compound & symmetry & case & method & remark & result \\
\hline
VNiP & P-62m & Cu substituting for Ni, 1 in 9 & rev-vdW-DF2 & doubtful: the average over energy may be far from the value at the Fermi level itself, and can even change the other way & density of states within about 0.4 eV of the Fermi level 0.926 states/eV per atom \\
Co$_{3}$Mo$_{2}$Si$_{4}$ & Imm2 & - & DFT (r2SCAN) & - & formation energy -0.29 eV per atom \\
CoNi11Zn4C2 & Fmmm & - & SevenNet-0 (machine-learned potential) & - & transverse speed of sound in a polycrystal 2.593 km/s; elastic Debye temperature 390.6 K \\
tribarium silicate & P-43m & - & SevenNet-0+D3(BJ) (machine-learned potential) & - & longitudinal speed of sound in a polycrystal 4.771 km/s; transverse speed of sound in a polycrystal 2.429 km/s; elastic Debye temperature 305.7 K \\
CaSr$_{4}$B$_{3}$PN$_{5}$ & Pm & middle pair & DFT (LDA) & - & density of states within about 0.4 eV of the Fermi level 0.065 states/eV per atom \\
NiVO4 & Imma & Ti substituting for V, 1 in 6 & r2SCAN+rVV10 & doubtful: the moment doesn't fit the electron count, so bands are partly filled on this k-mesh & net spin moment of the cell 5.342 μB; largest spin moment on one atom 0.832 μB \\
ordered In$_{0.25}$Al$_{0.75}$P$_{0.75}$As$_{0.25}$(010) surface & Cm & 7.9 Å film & hybrid DFT (HSE06) & - & computed band gap 2.06 eV \\
ZnMn$_{3}$La$_{2}$Ge$_{4}$ & P-4m2 & neutral V$_\text{Ge}$ (next to 1 Ge and 4 Mn), 30-atom cell, from the pure elements & DFT (r2SCAN) & doubtful & formation energy 2.40 eV \\
In$_{2}$Ni$_{5}$Cu & Amm2 & - & DFT (r2SCAN) & - & volume 12.8 Å³ per atom \\
CsTe2O6 & Fd-3m & neutral Te vacancy, 36-atom cell & mBEEF & - & density of states within about 0.4 eV of the Fermi level 0.539 states/eV per atom \\
ordered Hf$_{0.125}$Ti$_{0.875}$N & C2/m & substitutional vanadium on the Ti site (site 4 of 4), 1 in 21 & r2SCAN+SOC & doubtful: it includes the strain energy of another functional's geometry & substitution energy 1.56 eV \\
AgGaOS & P21/c & (001) surface, 11.6 Å film & HISS & - & computed smallest direct gap 3.296 eV \\
AlAu$_{4}$Ag$_{4}$ & Cm & - & PET-OMat-S (machine-learned potential) & - & formation energy -0.13 eV per atom \\
Sr2Ni3Pd3Sn & P1 & - & PET-OMat-S (machine-learned potential) & - & volume 19.0 Å³ per atom \\
SnCdNa$_{2}$S$_{4}$(100) surface & I-4 & 6.4 Å film & hybrid DFT (HSE06) & - & ionization energy 6.71 eV \\
VCo(110) surface & Pm-3m & 6.1 Å film & N12 & - & magnetic moment 0.34 μB per atom \\
Cu$_{3}$YLa$_{2}$O$_{6}$ & C2/m & - & DFT (LDA) & - & computed band gap 2.49 eV \\
Al$_{2}$GeS(110) surface & I-42d & 3.9 Å film & DFT-PBEsol & - & ionization energy 5.20 eV \\
Ta$_{2}$Ba$_{3}$LiO$_{9}$ & P-3m1 & - & DFT (r2SCAN) & - & lattice constant a 5.806 Å; lattice constant c 7.198 Å \\
BiScSr$_{2}$O$_{6}$(010) surface & P2$_{1}$/c & 5.8 Å film & r2SCAN+D3(BJ)-ATM & - & electron affinity 3.50 eV \\
KFr$_{2}$I$_{3}$ & P-3m1 & - & DFT-PBEsol & - & elastic constant C44 8.68 GPa; Poisson's ratio (Hill average) 0.307; longitudinal speed of sound in a polycrystal 1.925 km/s; transverse speed of sound in a polycrystal 1.015 km/s; elastic Debye temperature 89.85 K \\
HgBaKSb(110) surface & F-43m & 11.6 Å film & hybrid DFT (HSE06) & - & electron affinity 1.99 eV \\
Ag$_{4}$Pd$_{3}$ & Immm & - & DFT (r2SCAN) & - & density of states within about 0.4 eV of the Fermi level 0.384 states/eV per atom \\
InAl3As2Sb2 & R3m & (11-20) surface, 4.3 Å film & DFT (r2SCAN) & - & ionization energy 5.51 eV \\
InZn$_{3}$Co$_{4}$Ir$_{4}$Hf$_{4}$ & P-43m & - & PET-OMat-S (machine-learned potential) & - & formation energy -0.51 eV per atom \\
AlCr$_{4}$W & F-43m & Sb$_\text{Cr}$, 1 in 16 & rMS-RPBEl & - & density of states within about 0.4 eV of the Fermi level 0.611 states/eV per atom \\
L12 Pt$_{3}$Mn & - & Ga$_\text{Pt}$, 1 in 24 & PET-OMat-S (machine-learned potential) & - & substitution energy -0.94 eV \\
BiSrNO$_{5}$ & P1 & Sn$_\text{Bi}$, 1 in 4 & PBEsol+D3(BJ) & - & net spin moment of the cell 1 μB; largest spin moment on one atom 0.493 μB \\
AgCsO & I4/mmm & - & hybrid DFT (HSE06) & - & bulk modulus 23 GPa \\
Pd$_{3}$MnMg$_{2}$(10-10) surface & P-3m1 & 3.8 Å film & DFT-PBEsol & not the ground state & surface energy 1.58 J/m² \\
AlZr$_{3}$C$_{2}$ MAX phase & P6$_{3}$/mmc & O$_\text{C}$, 1 in 12 & MACE-MPA-0 (machine-learned potential) & - & substitution energy -3.30 eV \\
PdHf$_{4}$ & I4/mmm & - & MACE-MPA-0 (machine-learned potential) & - & bulk modulus 122 GPa \\